Calculated properties

β-Si3N4 in P6_3/m, As_N, N Wyckoff site 6h, +2 charge state, As displaced into an interstitial-vacancy-like configuration, defect density 1 × 10²⁰ cm⁻³, phonon-carrier scattering neglected, orientational average by PBEsol (partly with r2SCAN force constants) + T-matrix and Boltzmann transport (remark: the same calculation in r2SCAN missed its lab check on dopants that give free carriers; the defect's scattering is probably a little low; this method makes the pure crystal's conductivity far too high) → phonon thermal conductivity at 200 K 61.6 W/(m K), phonon thermal conductivity at 400 K 39.9 W/(m K), phonon thermal conductivity at 600 K 30.6 W/(m K)
3C-SiC in F-43m, Fe on C's site, neutral, Fe relaxed off the site, like an interstitial beside a vacancy, 1e20 defects/cm³ by PBEsol (partly with r2SCAN force constants) + T-matrix and Boltzmann transport (remark: the same calculation in r2SCAN missed its lab check; may not be converged in the phonon mesh; from a small supercell, whose images affect the defect strongly; rough, as a distortion around the defect is nearly unstable) → phonon thermal conductivity at 200 K 182 W/(m K), phonon thermal conductivity at 400 K 126 W/(m K), phonon thermal conductivity at 600 K 97.6 W/(m K)
monoclinic HfO2 in P2_1/c, vanadium substitutional on Hf, charge state +1, free-carrier scattering neglected, defect concentration 1 × 10²⁰ cm⁻³, directionally averaged by HSE06 (partly with r2SCAN force constants) + T-matrix and Boltzmann transport (remark: the same calculation in r2SCAN missed its lab check on dopants that give free carriers; the defect's scattering is probably a little low; the host's anharmonic force constants fit less well than usual) → phonon thermal conductivity at 200 K 13.5 W/(m K), phonon thermal conductivity at 400 K 7.62 W/(m K), phonon thermal conductivity at 600 K 5.49 W/(m K)
diamond (C), Cl_i, 1×10²⁰ cm⁻³ of defects in the -1 charge state, neglecting phonon-carrier scattering by r2SCAN + T-matrix and Boltzmann transport (remark: this method missed its lab check on dopants that give free carriers) → phonon thermal conductivity at 200 K 1200 W/(m K), phonon thermal conductivity at 400 K 457 W/(m K), phonon thermal conductivity at 600 K 373 W/(m K)
rock-salt MgO, Au_Mg, 1×10²⁰ cm⁻³ of defects in the -1 charge state, neglecting phonon-carrier scattering by r2SCAN + T-matrix and Boltzmann transport (remark: this method missed its lab check on dopants that give free carriers; the defect's scattering is probably a little low; may not be converged in the phonon mesh) → phonon thermal conductivity at 200 K 48.6 W/(m K), phonon thermal conductivity at 400 K 28.7 W/(m K), phonon thermal conductivity at 600 K 19.6 W/(m K)
wurtzite BeO in P6_3mc, Mg_Be, charge state -2, free-carrier scattering neglected, defect concentration 1 × 10²⁰ cm⁻³, directionally averaged by PBEsol (partly with r2SCAN force constants) + T-matrix and Boltzmann transport (remark: the same calculation in r2SCAN missed its lab check on dopants that give free carriers; the defect's scattering is probably a little low) → phonon thermal conductivity at 200 K 115 W/(m K), phonon thermal conductivity at 400 K 87.4 W/(m K), phonon thermal conductivity at 600 K 70.5 W/(m K)
zinc-blende BN, H_N, defect charge -2, off-center H resembling an interstitial next to a vacancy, scattering by free carriers excluded, 1e20 defects per cm³ by PBEsol (partly with r2SCAN force constants) + T-matrix and Boltzmann transport (remark: the same calculation in r2SCAN missed its lab check on dopants that give free carriers; the defect's scattering is probably a little low; from a small supercell, whose images affect the defect strongly; rough, as a distortion around the defect is nearly unstable) → phonon thermal conductivity at 200 K 600 W/(m K), phonon thermal conductivity at 400 K 288 W/(m K), phonon thermal conductivity at 600 K 238 W/(m K)
zinc-blende GaAs in F-43m, S_As, 1×10²⁰ cm⁻³ of defects in the +1 charge state, neglecting phonon-carrier scattering by PBEsol (partly with r2SCAN force constants) + T-matrix and Boltzmann transport (remark: the same calculation in r2SCAN missed its lab check on dopants that give free carriers; the defect's scattering is probably a little low) → phonon thermal conductivity at 200 K 48.1 W/(m K), phonon thermal conductivity at 400 K 23.0 W/(m K), phonon thermal conductivity at 600 K 14.7 W/(m K)
zinc-blende BP in F-43m, Sb on B's site, charge +2, no free-carrier scattering, 1e20 defects/cm³ by PBEsol (partly with r2SCAN force constants) + T-matrix and Boltzmann transport (remark: the same calculation in r2SCAN missed its lab check on dopants that give free carriers; from a small supercell, whose images affect the defect strongly) → phonon thermal conductivity at 200 K 199 W/(m K), phonon thermal conductivity at 400 K 111 W/(m K), phonon thermal conductivity at 600 K 82.6 W/(m K)
2H-AlN, vanadium substitutional on Al, charge state 0, 2 unpaired spins, defect concentration 1e20 cm⁻³, isotropic average by HSE06 (partly with r2SCAN force constants) + T-matrix and Boltzmann transport (remark: the same calculation in r2SCAN missed its lab check; leaves out scattering by the defect's spin or reorientation) → phonon thermal conductivity at 200 K 309 W/(m K), phonon thermal conductivity at 400 K 144 W/(m K), phonon thermal conductivity at 600 K 96.6 W/(m K)
monoclinic Ga2O3, Sc_Ga, 1 × 10²⁰ charge-neutral defects per cm³ on octahedral gallium sites, mean over crystal directions by r2SCAN + T-matrix and Boltzmann transport (remark: this method missed its lab check) → phonon thermal conductivity at 200 K 30.3 W/(m K), phonon thermal conductivity at 400 K 13.1 W/(m K), phonon thermal conductivity at 600 K 8.46 W/(m K)
diamond cubic Si, F_Si, q = +1, F relaxed off-site, no electron–phonon scattering, defect density 1e20 cm⁻³ by r2SCAN + T-matrix and Boltzmann transport (remark: this method missed its lab check on dopants that give free carriers; rough, as an atom is too loosely held to be harmonic) → phonon thermal conductivity at 200 K 58.6 W/(m K), phonon thermal conductivity at 400 K 36.9 W/(m K), phonon thermal conductivity at 600 K 28.2 W/(m K)
bixbyite In2O3, As_O, q = +1, As relaxed off-site, no electron–phonon scattering, defect density 1e20 cm⁻³ by r2SCAN + T-matrix and Boltzmann transport (remark: this method missed its lab check on dopants that give free carriers; the defect's scattering is probably a little low) → phonon thermal conductivity at 200 K 14.3 W/(m K), phonon thermal conductivity at 400 K 7.52 W/(m K), phonon thermal conductivity at 600 K 5.37 W/(m K)
ZnInGaO4 (zinc indium gallium oxide) in R3m, Se_O, ordered structure, O site coordinated by 1 Ga and 3 Zn, neutral charge state, defect concentration 1×10²⁰ cm⁻³, directionally averaged by HSE06 (partly with r2SCAN force constants) + T-matrix and Boltzmann transport (remark: the same calculation in r2SCAN missed its lab check; the real, disordered material conducts heat much less well) → phonon thermal conductivity at 200 K 31.2 W/(m K), phonon thermal conductivity at 400 K 14.4 W/(m K), phonon thermal conductivity at 600 K 9.52 W/(m K)
α-Al2O3, As_O, charge state -1, free-carrier scattering neglected, defect concentration 1 × 10²⁰ cm⁻³, directionally averaged by PBEsol (partly with r2SCAN force constants) + T-matrix and Boltzmann transport (remark: the same calculation in r2SCAN missed its lab check on dopants that give free carriers; the defect's scattering is probably a little low) → phonon thermal conductivity at 200 K 36.3 W/(m K), phonon thermal conductivity at 400 K 18.3 W/(m K), phonon thermal conductivity at 600 K 12.9 W/(m K)
zinc-blende GaP in F-43m, C on P's site, charge -1, no free-carrier scattering, 1e20 defects/cm³ by PBEsol (partly with r2SCAN force constants) + T-matrix and Boltzmann transport (remark: the same calculation in r2SCAN missed its lab check on dopants that give free carriers; the defect's scattering is probably a little low) → phonon thermal conductivity at 200 K 109 W/(m K), phonon thermal conductivity at 400 K 51.6 W/(m K), phonon thermal conductivity at 600 K 32.5 W/(m K)